Calculated properties

rSCAN predicts that the (11-20) ordered Si0.5Ge0.5 surface (R-3m, rhombohedral) (3.9 Å film, hydrogen-capped) has an ionization potential of 5.2 eV.